Calculated properties

r²SCAN molecular dynamics gives the recoil ejection of F from the surface of rearranged form of fluorinated wurtzite ZnO(10-10), with F (initial kinetic energy 6.659 eV on the highest F atom (F-Zn bonds to the surface: 2), velocity 25° from the outward normal at a random open azimuth, 1.34 nm² cell, 0 K, one trajectory) an atomic-sphere-projected spin magnetic moment of the fluorine at 7.88 fs into the trajectory of 0.00 μB, an atomic-sphere-projected spin magnetic moment of the fluorine at 15.56 fs into the trajectory of 0.00 μB, an atomic-sphere-projected spin magnetic moment of the fluorine at 26.23 fs into the trajectory of 0.00 μB, an atomic-sphere-projected spin magnetic moment of the fluorine at 39.03 fs into the trajectory of 0.35 μB, an atomic-sphere-projected spin magnetic moment of the fluorine at 53.66 fs into the trajectory of 0.46 μB and an atomic-sphere-projected spin magnetic moment of the fluorine at 71.94 fs into the trajectory of 0.54 μB.